Calculated properties

Q: What does r2SCAN on HSE06 geometries give for Cr_Hf in ordered Hf₀.₅Zr₀.₅O₂ [Pc] (polar orthorhombic phase, Hf and Zr in alternate (001) planes, charge +1, spin 1/2, about C1 symmetry, nucleus: Cr with 6 O at 1.61 to 2.13 Å, part of the defect and with the most spin) (remark: transition-metal guests' couplings missed their lab check; may be spin-contaminated; the orbital term is left out, and may be large; in a test radical the isotropic part was over 25% off the all-electron value)?
A: The ⁵³Cr dipolar hyperfine coupling A_dip (A∥ = A_iso + 2A_dip) is 25.1 MHz.

Q: What does HSE06 hybrid DFT give for polar orthorhombic (Pca21) ZrO2 with Y on 6.25% of the cation sites and V on 6.25% of the cation sites (stress-free, one quasi-random Zr28Y2V2O64 cell, single domain, axis 1 the long one and 3 along the polarization as counted from fluorite) (remark: not checked against measurements; the polar phase is strongly distorted)?
A: The piezoelectric stress coefficient e31 is -0.57 C/m2, the piezoelectric stress coefficient e32 is -3.71 C/m2, the piezoelectric stress coefficient e15 is -0.41 C/m2 and the piezoelectric stress coefficient e24 is 1.17 C/m2.

Task: estimate the transition-state theory on rev-vdW-DF2 result for a single W adatom on monolayer h-BN under 3% of biaxial tension (remark: the same calculation in r2SCAN+rVV10 missed its lab check on barriers; the saddle is unconfirmed; assumes that the spin changes freely along the path; functionals disagree on its spin; the prefactor is assumed, and may be tenfold off).
Answer: hop frequency per pathway in the easiest direction at 25 °C 9.3e+10 s⁻¹ and hop frequency per pathway in the easiest direction at 100 °C 2.7e+11 s⁻¹

Task: estimate the r2SCAN meta-GGA result for InAlP₂ (P-4m2) with 1.56% C substitution for P (3.4×10²⁰ cm⁻³) (ordered alloy, periodically repeated neutral dopants, lattice constants fixed at the undoped r2SCAN values, no SOC) (remark: not checked against measurements).
Answer: Fermi level position below the valence band maximum of the undoped host at the same hole concentration with a jellium background 0.151 eV

Q: What does B3LYP-D4/C-PCM give for the second intermediate in the aqueous cleavage of the Ge-Ge bond of Ge(GeH3)2(OH)-GeH3 (a cluster model of germanium) by water (helped by NH3) (3 further explicit waters, etchant at 1 mol/L, associative path; at this point: with the bond broken and a new group on the center)?
A: The d(Ge–Ge) for the bond to the leaving group is 4.377 Å.

Task: estimate the r2SCAN ΔSCF on r2SCAN+rVV10 geometries result for a Cl atom (bonded to 3 La of the surface; accepting an H bond from O) of reacted SiHCl3 (split into Cl2HSi (on O) and Cl (on La)) on (0001) face of hexagonal-phase La₂O₃ after hydroxylation, with OH at an areal density of 10.0 nm⁻² (areal coverage of 0.83 per square nanometer) (remark: its lab check passed, but had no case like this; one of several forms of this termination; the surface is metastable, as it has a lower form; other products may be lower; a little less sure, as it converged slowly).
Answer: EB(Cl 2p3/2) (adsorbate-free surface E_vac = 0, calibrated to one experimental line) 201.67 eV

Task: estimate the DFT (PBEsol) result for the band of the Si-Si stretch of SiH3 bonded to Si (mixed with the motion of the slab's own bonds; one mode per cell) at the reacting site after the step Si2H6(g) → Si2H5* + H* (at the two atoms of one dimer (bare Si and bare Si)) on clean 2×1-reconstructed Si₀.₂₅Ge₀.₇₅(001) surface (2.5 nm² surface cell) (remark: the product may have lower forms).
Answer: ν̃_harm 395 cm⁻¹

Q: What does HSE06 hybrid DFT give for Zr on Si's site next to interstitial K in alpha-quartz SiO2 [P3221] (charge 0, spin 1/2, about C1 symmetry, nucleus: O with 1 Si at 1.58 Å, 1 Zr at 2.02 Å and 1 K at 2.58 Å, 2.02 Å from the atom with the most spin) (remark: this charge is never the stable one)?
A: The principal component of A(¹⁷O) with the smallest absolute value is -4.16 MHz, the intermediate-magnitude principal value of the ¹⁷O hyperfine tensor is -5.83 MHz, the ¹⁷O principal hyperfine coupling constant (largest in magnitude) is -11.2 MHz and the core contribution to the ¹⁷O Fermi contact term is 0.74 MHz.

Q: What does LC-ωPBE-D3(BJ)/SMD//B3LYP-D4 give for aqueous H₂O₂ oxidation of Si–H in SiH₂(SiH₃)-H with F⁻ present, a cluster model of Si (3 additional explicit water molecules, 1 M preassociated etchant, stepwise oxidation) (remark: this method missed its lab check)?
A: The largest free energy barrier at 25 °C measured from the reactants or any preceding minimum is 148.1 kJ/mol and the log10 of the per-bond transition state theory rate in s⁻¹ at 25 °C with 1 M preformed etchant complex is -13.2.

Task: estimate the r2SCAN+rVV10 result for lone lead atom on a free-standing one-layer 1T-TiS₂ membrane with one missing S atom in the top face (remark: this method missed its lab check).
Answer: E_bind at the most favourable binding site, free-atom reference, positive when bound 3.15 eV, transition-state energy relative to the isolated atom, for passage through the sheet 0.67 eV, energy at the most stable site relative to bulk Pb -0.05 eV, E_f of the penetration transition state (μ_Pb = bulk Pb) 3.77 eV, most favourable site energy, adatom on the perfect sheet taken as zero 0.13 eV and ETS for penetration vs. adatom on the pristine sheet 3.96 eV

Q: What does HSE06 hybrid DFT give for an As vacancy near the interface of Al₂O₃ on cation-terminated In₀.₅Ga₀.₅As(001) (4.9 Å from interface 1 into the In₀.₅Ga₀.₅As, whose upper (001) face is cation-terminated and abuts Al₂O₃) (remark: one site in one model; one charge is only metastable; the defect moves or rebonds away from this site; this method missed its lab check)?
A: The -1/-3 trap level above the In₀.₅Ga₀.₅As valence band edge is 1.14 eV.

Task: estimate the r2SCAN meta-GGA result for a free-standing 1.1 nm thick (100) film of copper dialuminide (CuAl₂) [I4/mcm] (11 atomic layers, Al termination on both faces, as-cut d12 = 1.09 Å to the subsurface Al layer, ordered F overlayer on the top face, coverage 3.5 atoms nm⁻², T = 300 K, I ∥ [001], atomic-sphere projection) (remark: partly reconstructed from the ideal cut).
Answer: fraction of the ballistic conductance carried by layer 6 from the top (Cu) 15.5 %, fraction of the ballistic conductance carried by layer 7 from the top (Al) 6.1 %, fraction of the ballistic conductance carried by layer 8 from the top (Al) 6.2 %, fraction of the ballistic conductance carried by layer 9 from the top (Cu) 17.1 %, fraction of the ballistic conductance carried by layer 10 from the top (Al) 7.5 % and fraction of the ballistic conductance carried by layer 11 from the top (Al) 7.1 %

Task: estimate the rev-vdW-DF2 result for an ordered monolayer of the phosphonic acid C6H7O3P (R-PO(OH)2 → RPO3H* + H*, R = phenyl, H* on a surface anion) on bare GaN(10-10) (2.43 molecules per nm², 2 per cell) (remark: this kind of calculation missed its lab check; protons moved, so the layer isn't quite the equation's product).
Answer: ML thickness (top atom of uncoated substrate to top atom of film, leaving out H) 6.5 Å

Task: estimate the HSE06-D3(BJ)//r2SCAN+rVV10 result for the etch step (*Ge)SiHCl2 + H(g) → *Ge• + SiH2Cl2(g) (H• breaking the last Si-Ge back bond, from the Si side) on Ge(111) whose top-layer Ge atoms each carry one H (1.25 nm² supercell) (remark: this method missed its lab check on barriers; any barrier to the etchant's arrival is left out; its electronic state is in doubt; semilocal DFT tends to lower or remove radicals' barriers; the saddle covers only a later part of the step).
Answer: activation energy from the initial state 0.25 eV, ΔETS (relative to the separated reactants) -0.47 eV and effective barrier including desorption, defined as the largest rise from any state to a later state 0.37 eV

Task: estimate the DFT (PBEsol) result for Ar diffusion in bulk Rh (remark: the same calculation in r2SCAN missed its lab check).
Answer: activation energy for diffusion (including any defect formation energy) 3.10 eV

Q: What does PBEsol (partly with r2SCAN force constants) + T-matrix and Boltzmann transport give for Li_C in 3C-silicon carbide (charge state +1, 2 unpaired electrons, off-site Li resembling a vacancy-interstitial pair, free-carrier scattering neglected, defect concentration 1 × 10²⁰ cm⁻³) (remark: the same calculation in r2SCAN missed its lab check on dopants that give free carriers; the defect's scattering is probably a little low; leaves out scattering by the defect's spin or reorientation; may not be converged in the phonon mesh; from a small supercell, whose images affect the defect strongly; rough, as an atom is too loosely held to be harmonic; sensitive to a small gap between the defect's levels)?
A: The phonon thermal conductivity at 300 K with defect-induced force-constant changes but no mass difference is 77.7 W/m-K.

Task: estimate the RPBE//r2SCAN+rVV10 result for 6.5 H atoms nm⁻² on initially bare Si₀.₅Ge₀.₅(100) with p(2×2) buckled dimers (1.23 nm² supercell) (remark: one random arrangement of the alloy; r2SCAN+rVV10 missed its lab check on level shifts).
Answer: vacuum level shift relative to the unmodified surface, referenced to the electrostatic potential deep in the slab -0.19 eV

Q: What does r2SCAN ΔSCF on r2SCAN+rVV10 geometries give for a C atom (in C5H7O2; bonded to O and 2 C, and to C of the surface) of reacted acetylacetone (enol) (split into C5H7O2 (on C) and H (on C)) on bare diamond(100), with symmetric dimers (2×1) (coverage 0.99 per nm²) (remark: other products may be lower)?
A: The EB(C 1s) (adsorbate-free surface E_vac = 0, calibrated to one experimental line) is 291.91 eV, the ΔEB(C 1s) relative to the substrate line is 0.96 eV, the initial-state component of the C 1s binding energy shift with respect to the substrate line is 0.57 eV and the C 1s XPS shift due to final-state effects, measured from the substrate's own peak is 0.39 eV.

Task: estimate the PBEsol on HSE06 geometries result for N on O's site next to P on Si's site in ZrSiO4 [I41/amd] (charge -1, spin 1/2, about C1 symmetry, nucleus: P with 3 O at 1.55 to 1.57 Å and 1 N at 1.56 Å, part of the defect, 3.68 Å from the atom with the most spin) (remark: this charge is never the stable one).
Answer: local spin population from Voronoi analysis 0.008 electrons

Q: What does DD-r2SCAN give for Cu_Si in sinoite (disilicon dinitride oxide) (spin-polarized, total moment 2 μB at charge state -1 and 1 μB at charge state -2)?
A: The generalized coordinate change ΔQ, charge states -1/-2 is 1.21 amu^½ Å and the maximum ionic displacement between the -1 and -2 charge states is 0.10 Å.

Q: What does ωB97M-V/SMD//B3LYP-D4 with no outer waters give for [V(NH₂OH)(H₂O)₅]3+ (solvent: water) (octahedral, triplet, ligand bound by 1 O on N, protonated at amine N; ligand, in any protonation state: hydroxylamine)?
A: The Wiberg bond order from V to the ligand's O on N is 0.71, the min. V–O(aqua) Wiberg bond order (WBO) is 0.33 and the largest V–water Wiberg bond order is 0.36.

Task: estimate the r2SCAN ΔSCF result for an O atom (neighbours Ga at 1.87 Å (which has 4 O), In at 2.04 Å (5 O), In at 2.04 Å (4 O); 2.4 Å from the defect) at an O vacancy holding one H (charge +1; as H on metal; the missing O was bonded to 4 In; nearest metals In at 2.1 Å, In at 2.3 Å, In at 2.3 Å, In at 2.5 Å and In at 3.1 Å) in non-crystalline In–Ga–Zn oxide with [In]:[Ga]:[Zn] = 3:1:1 (remark: not checked against measurements; a learned potential made the glass; without the cell's charged background, about 0.2 eV higher per unit of positive charge).
Answer: O 1s XPS binding energy shift vs. the mean over O atoms in the defect-free film 0.37 eV

Task: estimate the LAK + Boltzmann transport with a constant mean free path result for Mg2Pd [Fd-3m] (r2SCAN structure) (remark: not checked against measurements).
Answer: transverse orbital magnetoresistance ratio averaged over three axes for field times mean free path of 100 T nm 11 %, transverse orbital magnetoresistance ratio averaged over three axes for field times mean free path of 1000 T nm 170 %, orbital magnetoresistance with field parallel to current (average of three axes, B times mean free path = 100 T nm) 5.4 % and orbital magnetoresistance with field parallel to current (average of three axes, B times mean free path = 1000 T nm) 51 %

Task: estimate the HSE06-D3(BJ)//r2SCAN+rVV10 result for the reaction H* + H* → H2(g) (recombinative desorption) at two neighbouring top atoms (Ga-H and Ga-H) on Al₀.₅Ga₀.₅N(0001) covered with H (0.75 ML H (per top-layer atom), cell area 1.02 nm²) (remark: its k-points omit Γ, so the gap may be too wide; one random arrangement of the alloy).
Answer: position of the reacted slab's lowest empty electronic state relative to E_vac after release of any product gas -3.90 eV

Q: What does LDA on PBEsol geometries give for randomly placed interstitial C atoms in nickel monosilicide (NiSi) [Pnma] (3.1 per 100 host sites, initial site from a DFT search) (remark: the interstitials may not be on their most stable site)?
A: The ΔE per interstitial, started instead from the MLIP-selected site is 0.14 eV.

Task: estimate the HSE06 on r2SCAN geometries result for an O atom (bonded to 1 Ga and 3 Zn; 3.20 Å from the defect) at an O vacancy (charge 0; the missing O was bonded to 1 Ga and 3 Zn; nearest metals Zn at 1.4 Å, Ga at 1.7 Å, Zn at 1.9 Å, Zn at 2.4 Å and Zn at 3.4 Å) in amorphous gallium zinc oxide with an atomic Ga:Zn ratio of 1:2 (remark: such values missed their lab check; a learned potential made the glass).
Answer: ¹⁷O quadrupole coupling constant (C_Q) -3.71 MHz

Q: What does rev-vdW-DF2 give for Si-terminated IrSi(011) with S at the transition state for inward diffusion (b < a < c, S coverage 1.3 nm⁻², between the lowest-energy site at depth ≤ 2.15 Å and that at 2.15–4.3 Å) (remark: a whole plane shifted sideways, so it may depend on the slab's size)?
A: The maximum relaxation distance of any host atom is 0.82 Å and the host deformation energy is 3.11 eV.

Q: What does CCSD(T) with measured sublimation enthalpies and rev-vdW-DF2's formation energy of the solid give for the reaction Ti(N(CH3)2)3Cp(g) + SiH3N(CH3)2(g) → TiSi(s) + HN(CH3)2(g) + 3 CH3NCH2(g) + 5/2 C2H4(g)?
A: The heat of reaction at 298 K (ΔH) is 4.00 eV.

Q: What does ωB97X-D3(BJ) give for the homogeneous gas-phase protolytic reaction between TaH₂Br₃ and H₂ producing TaH₃Br₂ and HBr?
A: The ΔrS(298 K, 1 bar) is 38.0 J/(mol K) and the zero-point vibrational energy contribution to the heat of reaction is 2.6 kJ/mol.

Q: What does ωB97M-V/C-PCM//B3LYP-D4 give for silicon–carbon bond cleavage by HF under aqueous conditions for SiC or SiCO modeled as the cluster SiF₃-CH₂Si(OH)₃ (associative pathway, 3 additional explicit waters, etchant concentration 1 mol/L) (remark: this method missed its lab check)?
A: The largest free energy barrier at 25 °C measured from the reactants or any preceding minimum is 143.3 kJ/mol and the log10 of the pseudo-first-order Eyring rate constant per bond in s⁻¹ at 25 °C and 1 mol/L etchant is -12.3.

Q: What does optB88-vdW//rev-vdW-DF2 give for Mo(CH2CHCH2)4 adsorbed on Mo(110) precovered with 11.4 H per nm² (1.75 nm² cell) (remark: the same calculation in rev-vdW-DF2 missed its lab check on clean surfaces)?
A: The binding energy to the surface (negative if bound) is -1.29 eV and the E_ads − E_ads(clean surface), positive if weaker is 0.87 eV.

Task: estimate the DD-RSH-CAM result for Bi on S's site in galena (PbS) [Fm-3m] (remark: this method missed its lab check).
Answer: maximum stable charge state 0.00 e and lowest charge state that is stable -1 e